DFT results

With LAK on r²SCAN geometries, we obtain for an O atom (bonded to 1 In and 3 Zn; 3.30 Å from the defect) at interstitial H (charge +1; as a hydroxyl; nearest metals Zn at 2.3 Å, In at 2.5 Å, Zn at 2.8 Å, In at 2.9 Å and Zn at 3.1 Å) in amorphous InGaZnO4 generated with a cooling rate of 270 K/ps (remark: such values missed their lab check; a learned potential made the glass) a ¹⁷O quadrupole coupling C_Q (eQV_zz/h) of -2.42 MHz.